Within DFT (r2SCAN), shandite Rh3Sn2S2 (R-3m) is found to have a Rh local moment of 0.15 Bohr magnetons.
Within DFT (r2SCAN), Rb2CoNp3O12 (R-3m) is found to have a Co local moment of -0.05 Bohr magnetons.
Within r2SCAN+U, ZnMn2CrO6 (P1) is found to have a Cr local moment of 2.35 Bohr magnetons.
Within DFT (r2SCAN), V2MnRu5 (I4/mmm) is found to have a V local moment of -0.47 Bohr magnetons and a Mn local moment of 3.27 Bohr magnetons.
Fr3UCl6 (P21/c) was studied in r2SCAN+U, where its U local moment equals 2.72 Bohr magnetons.
Within r2SCAN+U, Li4VCl6F (R3m) is found to have a V local moment of 1.76 Bohr magnetons.
NaTi2Cl6 (C2/m) was studied in r2SCAN+U, where its Ti local moment equals 1.20 Bohr magnetons.
Within DFT (r2SCAN), ordered Mn2FeGe0.5Si0.5 (P-4m2) is found to have a Fe local moment of 1.96 Bohr magnetons and a Si local moment of -0.03 Bohr magnetons.
Ni5Pt (Amm2) was studied in DFT (r2SCAN), where its Pt local moment equals 0.35 Bohr magnetons.
Within DFT (r2SCAN), YNi9In2 (R-3m) is found to have an Y local moment of -0.06 Bohr magnetons.
CmTa2O7 (C2/m) was studied in DFT (r2SCAN), where its Cm magnetic moment equals 6.04 Bohr magnetons.
Within DFT (r2SCAN), Y2Ru2Zn (Immm) is found to have a Ru local moment of 0.25 Bohr magnetons.
Sr12MgZn5 (Immm) was studied in DFT (r2SCAN), where its Mg local moment equals -0.05 Bohr magnetons.
BaEuSiS4 (P21/m) was studied in r2SCAN+rVV10, where its Eu local moment equals 6.85 Bohr magnetons.
Hf2MnCo (P4/mmm) was studied in DFT (r2SCAN), where its Hf local moment equals -0.06 Bohr magnetons, its Mn local moment equals -0.46 Bohr magnetons and its Co local moment equals 1.17 Bohr magnetons.
Within r2SCAN+rVV10, K4Np3PuSe8 (R-3m) is found to have a Np local moment of 3.74 Bohr magnetons and a Pu local moment of 4.89 Bohr magnetons.